Calculated properties

Calculations on an O atom (neighbours Ga at 1.82 Å (which has 4 O), Zn at 1.99 Å (5 O), In at 2.08 Å (6 O); 3.38 Å from the defect) at an O vacancy (charge 0; the missing O was bonded to 1 In and 2 Ga; nearest metals Ga at 1.5 Å, In at 1.7 Å, Ga at 2.9 Å, In at 3.0 Å and Zn at 3.2 Å) in a-InGaZnO (In:Ga:Zn = 4:2:3) with LAK with a full core hole on r2SCAN geometries (remark: such values missed their lab check; a learned potential made the glass) yield a shift of the onset of the O K-edge absorption (relative to the same atom without the defect) of -0.24 eV and a shift of the centroid of the O K-edge absorption (relative to the same atom without the defect) of 0.20 eV.
Calculations on an O atom (neighbours In at 2.13 Å (which has 5 O), Ga at 2.17 Å (5 O), In at 2.21 Å (5 O), In at 2.25 Å (6 O); 2.35 Å from the defect) at an O vacancy (charge +2; the missing O was bonded to 3 In and 1 Zn; nearest metals In at 2.2 Å, In at 2.4 Å, Zn at 2.5 Å, In at 2.5 Å and Zn at 3.1 Å) in amorphous InGaZnO4 with r2SCAN with a full core hole (remark: such values missed their lab check; a learned potential made the glass) yield a shift of the onset of the O K-edge absorption (relative to the same atom without the defect) of -0.43 eV and a shift of the centroid of the O K-edge absorption (relative to the same atom without the defect) of -0.51 eV.
Calculations on an O atom (neighbours Ga at 1.86 Å (which has 4 O), Zn at 1.95 Å (4 O), Zn at 2.00 Å (3 O), Zn at 2.24 Å (4 O); 2.69 Å from the defect) at an O vacancy (charge 0; the missing O was bonded to 4 Zn; nearest metals Zn at 1.6 Å, Zn at 1.7 Å, Zn at 1.8 Å, Zn at 1.9 Å and Zn at 2.7 Å) in a-InGaZnO (In:Ga:Zn = 1:3:6) with LAK with a full core hole on r2SCAN geometries (remark: such values missed their lab check; a learned potential made the glass) yield a shift of the onset of the O K-edge absorption (relative to the same atom without the defect) of -0.38 eV and a shift of the centroid of the O K-edge absorption (relative to the same atom without the defect) of 0.01 eV.
Calculations on a hydroxyl's O at interstitial H (charge +1) in non-crystalline In-Zn oxide of metal composition In:Zn = 1:3 with r2SCAN with half a core hole (remark: such values missed their lab check; a learned potential made the glass; some sites include a lasting rearrangement of the glass) yield a shift of the onset of the O K-edge absorption (relative to the same atom without the defect, mean over 15 sites) of 1.91 eV, a shift of the onset of the O K-edge absorption (relative to the same atom without the defect, lowest of 15 sites) of 1.06 eV, a shift of the onset of the O K-edge absorption (relative to the same atom without the defect, highest of 15 sites) of 2.38 eV, a scatter (1σ) of the shift of the onset of the O K-edge absorption (over 15 sites) of 0.35 eV, a shift of the onset of the O K-edge absorption (relative to the same atom without the defect, mean over the 3 sites where it's bonded to 1 In and 2 Zn) of 2.03 eV and a shift of the onset of the O K-edge absorption (relative to the same atom without the defect, mean over the 9 sites where it's bonded to 3 Zn) of 2.04 eV.
Calculations on an O atom (of a hydroxyl; neighbours Zn at 2.09 Å (which has 4 O), In at 2.32 Å (6 O), In at 2.39 Å (5 O); H at 0.968 Å; 0.97 Å from the defect) at interstitial H (charge +1; as a hydroxyl; nearest metals Zn at 2.6 Å, In at 2.7 Å, In at 2.7 Å, In at 2.9 Å and Zn at 2.9 Å) in a-InGaZnO (In:Ga:Zn = 5:1:6) with r2SCAN with a full core hole (remark: such values missed their lab check; a learned potential made the glass) yield a shift of the onset of the O K-edge absorption (relative to the same atom without the defect) of 1.76 eV and a shift of the centroid of the O K-edge absorption (relative to the same atom without the defect) of 0.75 eV.
With r2SCAN with half a core hole, we obtain for an O atom (neighbours Ga at 1.88 Å (which has 4 O), Ga at 1.89 Å (4 O), Ga at 1.95 Å (5 O); 1.97 Å from the defect) at an O vacancy (charge +2; the missing O was bonded to 2 Ga; nearest metals Ga at 2.4 Å, Ga at 2.7 Å, Ga at 3.0 Å, Ga at 3.3 Å and Ga at 3.5 Å) in amorphous Ga₂O₃ (remark: such values missed their lab check; a learned potential made the glass) a shift of the onset of the O K-edge absorption (relative to the same atom without the defect) of -0.24 eV and a shift of the centroid of the O K-edge absorption (relative to the same atom without the defect) of -0.43 eV.
With r2SCAN with half a core hole, we obtain for an O atom (neighbours Ga at 1.86 Å (which has 3 O), Ga at 1.94 Å (5 O), In at 2.07 Å (7 O); 3.32 Å from the defect) at an O vacancy (charge 0; the missing O was bonded to 1 In and 2 Ga; nearest metals Ga at 1.6 Å, In at 1.6 Å, Ga at 2.7 Å, Ga at 3.0 Å and In at 3.2 Å) in non-crystalline In-Ga oxide of metal composition In:Ga = 1:1 (remark: such values missed their lab check; a learned potential made the glass) a shift of the onset of the O K-edge absorption (relative to the same atom without the defect) of -0.64 eV and a shift of the centroid of the O K-edge absorption (relative to the same atom without the defect) of -0.16 eV.
With r2SCAN with a full core hole, we obtain for an O atom (neighbours Zn at 1.91 Å (which has 3 O), Zn at 1.96 Å (4 O), Zn at 1.98 Å (4 O), Zn at 2.02 Å (4 O); 2.9 Å from the defect) at an O vacancy (charge +2; the missing O was bonded to 1 In, 1 Ga and 1 Zn; nearest metals In at 2.2 Å, Zn at 2.3 Å, Ga at 2.8 Å, Zn at 3.1 Å and Zn at 3.4 Å) in a-InGaZnO (In:Ga:Zn = 1:1:4) (remark: such values missed their lab check; a learned potential made the glass) a shift of the onset of the O K-edge absorption (relative to the same atom without the defect) of -0.06 eV and a shift of the centroid of the O K-edge absorption (relative to the same atom without the defect) of -0.13 eV.
Calculations on an O atom (of a hydroxyl; neighbours Ga at 1.96 Å (which has 5 O), In at 2.37 Å (5 O), In at 2.40 Å (6 O); H at 0.976 Å; 0.98 Å from the defect) at interstitial H (charge +1; as a hydroxyl; nearest metals Ga at 2.4 Å, In at 2.6 Å, In at 2.7 Å, In at 3.0 Å and Ga at 3.3 Å) in amorphous In-Ga-Zn oxide (In:Ga:Zn = 2:2:1) with LAK with a full core hole on r2SCAN geometries (remark: such values missed their lab check; a learned potential made the glass; includes a lasting rearrangement of the glass) yield a shift of the onset of the O K-edge absorption (relative to the same atom without the defect) of 2.02 eV and a shift of the centroid of the O K-edge absorption (relative to the same atom without the defect) of 0.79 eV.
Calculations on an O atom (neighbours In at 2.07 Å (which has 5 O), Zn at 2.12 Å (4 O), In at 2.21 Å (6 O), In at 2.55 Å (5 O); 2.93 Å from the defect) at an O vacancy (charge +2; the missing O was bonded to 3 In; nearest metals In at 1.9 Å, In at 2.1 Å, In at 2.6 Å, Zn at 2.9 Å and Zn at 3.3 Å) in amorphous In-Zn oxide (In:Zn = 1:1) with LAK with a full core hole on r2SCAN geometries (remark: such values missed their lab check; a learned potential made the glass) yield a shift of the onset of the O K-edge absorption (relative to the same atom without the defect) of -0.31 eV and a shift of the centroid of the O K-edge absorption (relative to the same atom without the defect) of -0.12 eV.
With r2SCAN with a full core hole, we obtain for an O atom (neighbours In at 2.06 Å (which has 5 O), In at 2.10 Å (5 O), In at 2.13 Å (5 O); 2.61 Å from the defect) at an O vacancy (charge 0; the missing O was bonded to 2 In and 2 Ga; nearest metals Ga at 1.5 Å, Ga at 1.7 Å, In at 2.3 Å, In at 2.4 Å and Ga at 3.4 Å) in a-InGaZnO (In:Ga:Zn = 4:1:1) (remark: such values missed their lab check; a learned potential made the glass; the structure isn't a minimum in HSE06) a shift of the onset of the O K-edge absorption (relative to the same atom without the defect) of -0.23 eV and a shift of the centroid of the O K-edge absorption (relative to the same atom without the defect) of -0.08 eV.
Calculations on a hydroxyl's O at interstitial H (charge +1) in a-InGaZnO (In:Ga:Zn = 5:1:3) with LAK with a full core hole on r2SCAN geometries (remark: such values missed their lab check; a learned potential made the glass; some sites aren't minima in HSE06; some sites include a lasting rearrangement of the glass) yield a shift of the onset of the O K-edge absorption (relative to the same atom without the defect, mean over 16 sites) of 1.94 eV, a shift of the onset of the O K-edge absorption (relative to the same atom without the defect, lowest of 16 sites) of 1.47 eV, a shift of the onset of the O K-edge absorption (relative to the same atom without the defect, highest of 16 sites) of 2.38 eV, a scatter (1σ) of the shift of the onset of the O K-edge absorption (over 16 sites) of 0.30 eV, a shift of the onset of the O K-edge absorption (relative to the same atom without the defect, mean over the 6 sites where it's bonded to 2 In and 1 Zn) of 2.04 eV and a shift of the onset of the O K-edge absorption (relative to the same atom without the defect, mean over the 5 sites where it's bonded to 3 In) of 1.83 eV.
Calculations on an O atom (neighbours Ga at 1.87 Å (which has 5 O), Zn at 1.97 Å (3 O), Zn at 2.04 Å (4 O), In at 2.40 Å (6 O); 2.4 Å from the defect) at an O vacancy (charge 0; the missing O was bonded to 1 Ga and 3 Zn; nearest metals Zn at 1.5 Å, Zn at 1.6 Å, Zn at 1.6 Å, Ga at 2.7 Å and In at 3.5 Å) in a-InGaZnO (In:Ga:Zn = 1:2:1) with r2SCAN with a full core hole (remark: such values missed their lab check; a learned potential made the glass) yield a shift of the onset of the O K-edge absorption (relative to the same atom without the defect) of 0.07 eV and a shift of the centroid of the O K-edge absorption (relative to the same atom without the defect) of -0.37 eV.
Calculations on an O atom (neighbours In at 2.11 Å (which has 4 O), In at 2.19 Å (6 O), In at 2.27 Å (6 O), In at 2.45 Å (5 O); 2.59 Å from the defect) at an O vacancy (charge +2; the missing O was bonded to 3 In; nearest metals In at 2.3 Å, In at 2.5 Å, In at 2.6 Å, In at 2.6 Å and Ga at 3.5 Å) in non-crystalline In-Ga oxide of metal composition In:Ga = 3:1 with r2SCAN with half a core hole (remark: such values missed their lab check; a learned potential made the glass) yield a shift of the onset of the O K-edge absorption (relative to the same atom without the defect) of -0.54 eV and a shift of the centroid of the O K-edge absorption (relative to the same atom without the defect) of -0.40 eV.
Calculations on an O atom (neighbours Zn at 1.88 Å (which has 3 O), Zn at 2.09 Å (4 O), In at 2.13 Å (5 O), In at 2.26 Å (6 O); 2.23 Å from the defect) at an O vacancy (charge +2; the missing O was bonded to 1 Ga and 2 Zn; nearest metals Zn at 1.9 Å, Zn at 2.1 Å, Ga at 2.6 Å, Ga at 3.1 Å and Zn at 3.2 Å) in a-InGaZnO (In:Ga:Zn = 1:1:2) with r2SCAN with half a core hole (remark: such values missed their lab check; a learned potential made the glass) yield a shift of the onset of the O K-edge absorption (relative to the same atom without the defect) of 0.28 eV and a shift of the centroid of the O K-edge absorption (relative to the same atom without the defect) of 0.00 eV.
With r2SCAN with a full core hole, we obtain for an O atom (of a hydroxyl; neighbours Zn at 2.14 Å (which has 5 O), In at 2.15 Å (6 O), In at 2.57 Å (6 O); H at 0.979 Å; 0.98 Å from the defect) at interstitial H (charge +1; as a hydroxyl; nearest metals Zn at 2.4 Å, In at 2.5 Å, In at 2.7 Å, Ga at 3.0 Å and In at 3.0 Å) in amorphous In-Ga-Zn oxide (In:Ga:Zn = 3:1:2) (remark: such values missed their lab check; a learned potential made the glass) a shift of the onset of the O K-edge absorption (relative to the same atom without the defect) of 1.82 eV and a shift of the centroid of the O K-edge absorption (relative to the same atom without the defect) of 0.89 eV.
Calculations on an O atom (neighbours Ga at 1.90 Å (which has 5 O), Ga at 1.94 Å (4 O), Zn at 2.18 Å (4 O), In at 2.25 Å (5 O); 1.91 Å from the defect) at an O vacancy (charge +2; the missing O was bonded to 3 Ga; nearest metals Ga at 1.9 Å, Ga at 1.9 Å, Ga at 2.4 Å, Zn at 2.7 Å and Zn at 3.1 Å) in a-InGaZnO (In:Ga:Zn = 1:3:2) with r2SCAN with half a core hole (remark: such values missed their lab check; a learned potential made the glass) yield a shift of the onset of the O K-edge absorption (relative to the same atom without the defect) of 0.75 eV and a shift of the centroid of the O K-edge absorption (relative to the same atom without the defect) of -0.15 eV.
With r2SCAN with half a core hole, we obtain for an O atom (of a hydroxyl; neighbours In at 2.17 Å (which has 6 O), In at 2.25 Å (6 O), In at 2.29 Å (6 O); H at 0.967 Å; 0.97 Å from the defect) at interstitial H (charge +1; as a hydroxyl; nearest metals In at 2.7 Å, In at 2.7 Å, In at 2.8 Å, In at 3.2 Å and Ga at 3.4 Å) in amorphous In-Ga-Zn oxide (In:Ga:Zn = 2:1:1) (remark: such values missed their lab check; a learned potential made the glass) a shift of the onset of the O K-edge absorption (relative to the same atom without the defect) of 2.71 eV and a shift of the centroid of the O K-edge absorption (relative to the same atom without the defect) of 1.72 eV.
Calculations on an O atom (neighbours In at 2.09 Å (which has 5 O), In at 2.15 Å (5 O), In at 2.31 Å (5 O), In at 2.51 Å (5 O); 2.47 Å from the defect) at an O vacancy (charge +2; the missing O was bonded to 4 In; nearest metals In at 2.2 Å, In at 2.5 Å, In at 2.6 Å, In at 2.6 Å and In at 3.7 Å) in a-InGaZnO (In:Ga:Zn = 10:1:1) with LAK with a full core hole on r2SCAN geometries (remark: such values missed their lab check; a learned potential made the glass) yield a shift of the onset of the O K-edge absorption (relative to the same atom without the defect) of -0.27 eV and a shift of the centroid of the O K-edge absorption (relative to the same atom without the defect) of -0.19 eV.